First-principles data

* orthorhombic Bi2 Nb1 Rb7 Sb2 (Pmn2₁, orthorhombic): r2SCAN+rVV10 ρ 4.41 g/cc, energy above the convex hull of competing phases 30 meV atom⁻¹, cohesive energy 2.41 eV per atom